Q: What does PBE give for orthorhombic LiScCr2O4 (No. 47)?
A: The formation energy is -2.02 eV/atom.